compound; space group; case; functional; remark; result
sapphire (Al₂O₃); -; carbon incorporated on the oxygen sublattice adjacent to an oxygen vacancy defect, μ_tot(q = +2) = 0 μB, μ_tot(q = +1) = 1 μB, q = +2 in a metastable atomic configuration; HSE06; "a lower electronic state was found; one vibration describes it poorly; such values missed their lab check"; "dimensionless Huang–Rhys coupling constant S for the defect relaxing in charge state +2 from its charge +1 geometry 29; effective phonon frequency ħΩ for charge state +2 in the +2/+1 configuration coordinate diagram 40 meV; dimensionless Huang–Rhys coupling constant S for the defect relaxing in charge state +1 from its charge +2 geometry 63; effective phonon frequency ħΩ for charge state +1 in the +2/+1 configuration coordinate diagram 50 meV; emission linewidth at 0 K for hole capture by the +1 charge state 0.54 eV"
quartz (SiO₂); P3₂21, No. 154; phosphorus incorporated on the silicon sublattice adjacent to phosphorus incorporated on the silicon sublattice, μ_tot(q = +1) = 1 μB, μ_tot(q = 0) = 0 μB; r2SCAN; "one charge is never the lowest (negative U); one vibration describes it poorly; such values missed their lab check"; "dimensionless Huang–Rhys coupling constant S for the defect relaxing in charge state +1 from its charge 0 geometry 51; effective phonon frequency ħΩ for charge state +1 in the +1/0 configuration coordinate diagram 33 meV; dimensionless Huang–Rhys coupling constant S for the defect relaxing in charge state 0 from its charge +1 geometry 72; effective phonon frequency ħΩ for charge state 0 in the +1/0 configuration coordinate diagram 29 meV; PL FWHM (0 K, electron capture, initial charge +1) 0.75 eV; emission linewidth at 0 K for hole capture by the 0 charge state 0.62 eV"
ZB GaAs; -; oxygen incorporated on the arsenic sublattice adjacent to an arsenic vacancy defect, μ_tot(q = +2) = 0 μB, μ_tot(q = +1) = 1 μB, q = +2 in a metastable atomic configuration; DD-r2SCAN; "one charge is never the lowest (negative U); one vibration describes it poorly; such values missed their lab check"; "dimensionless Huang–Rhys coupling constant S for the defect relaxing in charge state +2 from its charge +1 geometry 49; effective phonon frequency ħΩ for charge state +2 in the +2/+1 configuration coordinate diagram 11 meV; dimensionless Huang–Rhys coupling constant S for the defect relaxing in charge state +1 from its charge +2 geometry 47; effective phonon frequency ħΩ for charge state +1 in the +2/+1 configuration coordinate diagram 9 meV; PL FWHM (0 K, electron capture, initial charge +2) 0.12 eV"
beta-Ga₂O₃; -; sulfur incorporated on the oxygen sublattice, O site with Ga coordination number 3 and average bond distance 1.91 Å, supercell moment 0 μB for charge +4, 1 μB for charge +3, metastable atomic arrangement for charge +4; HISS; "it has rearranged away from the named sites; the same atoms are lower as another defect; a lower electronic state was found; one charge is never the lowest (negative U); one vibration describes it poorly; such values missed their lab check"; "dimensionless Huang–Rhys coupling constant S for the defect relaxing in charge state +4 from its charge +3 geometry 51; effective phonon frequency ħΩ for charge state +4 in the +4/+3 configuration coordinate diagram 72 meV; effective phonon frequency ħΩ for charge state +3 in the +4/+3 configuration coordinate diagram 32 meV"
4H-SiC; P63mc; Si on C's site next to interstitial F, on the hexagonal site of C, net spin 0 μB at charge +1 and 1 μB at charge 0, in a metastable form at charge +1; HISS; "one charge is never the lowest (negative U); one vibration describes it poorly; from an extrapolated curve; such values missed their lab check"; dimensionless Huang–Rhys coupling constant S for the defect relaxing in charge state 0 from its charge +1 geometry 31
β-Si₃N₄; -; carbon incorporated on the silicon sublattice, μ_tot(q = -2) = 0 μB, μ_tot(q = -3) = 1 μB; HSE06; "one charge is never the lowest (negative U); one vibration describes it poorly; such values missed their lab check"; "dimensionless Huang–Rhys coupling constant S for the defect relaxing in charge state -2 from its charge -3 geometry 27; effective phonon frequency ħΩ for charge state -2 in the -2/-3 configuration coordinate diagram 60 meV; effective phonon frequency ħΩ for charge state -3 in the -2/-3 configuration coordinate diagram 54 meV; emission linewidth at 0 K for hole capture by the -3 charge state 0.41 eV"
rutile GeO₂; -; nitrogen incorporated on the oxygen sublattice, μ_tot(q = +3) = 0 μB, μ_tot(q = +2) = 1 μB; HSE06; "it has rearranged away from the named sites; one charge is never the lowest (negative U); the same atoms are lower as another defect; a lower electronic state was found; one vibration describes it poorly; such values missed their lab check"; "dimensionless Huang–Rhys coupling constant S for the defect relaxing in charge state +3 from its charge +2 geometry 36; effective phonon frequency ħΩ for charge state +3 in the +3/+2 configuration coordinate diagram 52 meV; effective phonon frequency ħΩ for charge state +2 in the +3/+2 configuration coordinate diagram 42 meV"
α-GaN; -; fluorine incorporated on the nitrogen sublattice adjacent to germanium incorporated on the gallium sublattice, μ_tot(q = +3) = 0 μB, μ_tot(q = +2) = 1 μB; HISS; "one charge is never the lowest (negative U); the pair isn't bound at some charges; one vibration describes it poorly; such values missed their lab check"; "dimensionless Huang–Rhys coupling constant S for the defect relaxing in charge state +3 from its charge +2 geometry 41; effective phonon frequency ħΩ for charge state +3 in the +3/+2 configuration coordinate diagram 37 meV; effective phonon frequency ħΩ for charge state +2 in the +3/+2 configuration coordinate diagram 33 meV"